First-principles data

LAK on r2SCAN geometries gives an O atom (neighbours Zn at 1.92 Å (which has 4 O), Zn at 1.95 Å (4 O), In at 2.04 Å (2 O); 3.54 Å from the defect) at an O vacancy holding one H (charge 0; as H on metal; the missing O was bonded to 2 In and 1 Ga; nearest metals Ga at 1.8 Å, In at 2.0 Å, In at 3.0 Å, Zn at 3.1 Å and In at 3.8 Å) in low-density a-InGaZnO$_4$ model with ρ = 4.75 g·cm⁻³ (remark: not checked against measurements; a learned potential made the glass; this form is never the stable one in HSE06) a ¹⁷O isotropic hyperfine coupling constant of -64.0 MHz, a principal ¹⁷O hyperfine coupling constant of smallest magnitude of -42.0 MHz, a ¹⁷O hyperfine tensor eigenvalue of second-largest magnitude of -42.0 MHz and a principal ¹⁷O hyperfine coupling constant of largest magnitude of -109 MHz.